{"formula": "D03 Cu₃Al", "case": "-0.75% (110) biaxial strain", "xc": "r2SCAN+D3(BJ)", "density of states within about 0.2 eV of the Fermi level [states/eV per atom]": 0.252, "mean Fermi velocity [10⁵ m/s]": 12.31}
{"formula": "wurtzite-stannite MgCu₂SiSe₄", "case": "ε_[010] = -1%, uniaxial", "xc": "r2SCAN", "calculated smallest direct gap [eV]": 1.364}
{"formula": "CoNiCu4Al4", "sg": "Cm", "case": "+0.5% uniaxial strain along [001]", "xc": "PET-OMat-S (machine-learned potential)", "energy relative to the unstrained cell [meV/atom]": 0.107, "uniaxial stress, positive in tension [GPa]": 0.511}
{"formula": "RbCaCO₃F", "sg": "P6̄m2", "xc": "PBEsol", "remark": "doubtful", "hole mass (harmonic mean over directions) [m_e]": 1.505}
{"formula": "Ge₃Se₄", "sg": "C2/m", "xc": "MS-B86bl", "calculated band gap [eV]": 0.00}
{"formula": "ZnHF", "sg": "Pmn2₁", "xc": "WC", "mean electron effective mass [m_e]": 0.32}
{"formula": "Ba₄SrMgN₂Bi₂", "sg": "Cmmm", "xc": "HSE12", "calculated band gap [eV]": 0.38}
{"formula": "Ca₂Pt₂GaSn₃", "sg": "Cm", "case": "at 1 GPa", "xc": "HISS+SOC", "calculated band gap [eV]": 0.00}
{"formula": "Hf₃B₂N", "sg": "P3̄m1", "xc": "PBEsol+D3(BJ)-ATM", "formation energy [eV/atom]": -1.04}
{"formula": "FePd2Zn", "sg": "I4/mmm", "case": "spins parallel", "xc": "PBEsol", "density of states within about 0.4 eV of the Fermi level [states/eV per atom]": 0.779, "spin polarisation near the Fermi level [%]": -71.40, "largest spin moment on one atom [μB]": 3.088}
{"formula": "AcCd₂BiO₆", "sg": "R3", "case": "-3.6% (0001) biaxial strain", "xc": "HSE06", "lattice constant a [Å]": 5.626, "lattice constant c [Å]": 16.17, "density [g/cm³]": 8.508, "mean distance to the nearest neighbour [Å]": 2.145, "shortest distance from Ac to its first shell of neighbours [Å]": 2.382, "longest distance from Ac to its first shell of neighbours [Å]": 2.574}
{"formula": "Ir₃Si₂", "sg": "P3̄m1", "xc": "MACE-MPA-0 (machine-learned potential)", "volume [Å³/atom]": 14.4}
{"formula": "SnV2S5Te", "sg": "P3m1", "xc": "r2SCAN+D3(BJ)", "volume [Å³/atom]": 20.3}
{"formula": "LaY3Si4", "sg": "Cm", "case": "Cm order with 39% unlike pairs", "xc": "r2SCAN", "volume [Å³/atom]": 22.8}
{"formula": "Pt6Co5Si", "sg": "Cmmm", "xc": "HSE06", "density of states within about 0.4 eV of the Fermi level [states/eV per atom]": 0.295, "spin polarisation near the Fermi level [%]": -26.61, "largest spin moment on one atom [μB]": 2.406}
{"formula": "Sc₃GaSb₄Se₄Te₈", "sg": "Pm", "xc": "rev-vdW-DF2", "mean distance from the Sc site to its 6 nearest neighbours [Å]": 2.876}